Computed values

Formula & Space group & Case & Theory & Remark & Result \\
\hline
Co$_4$NbTi & No. 51 & ε$_{biax}$ = +2.4% in the (010) plane, all other strains zero & PET-OMat-S (machine-learned potential) & - & energy relative to the unstrained structure 18.70 meV/atom; average in-plane stress (σ$_{xx}$ + σ$_{yy}$)/2 (tensile > 0) 9.336 GPa \\
HfN$_3$TiV & No. 156 & - & PET-OMAD-S (machine-learned potential) & - & mean atomic volume 9.7 A^3/atom \\
CrF$_{12}$IrK$_6$ & No. 166 & pressure: 8 GPa & LDA & - & highest spin magnetic moment among all atomic sites 2.670 Bohr magnetons \\
IrMn & No. 123 & +3% [110] uniaxial strain & LAK & doubtful & net magnetic moment μ 1.56 μB/atom \\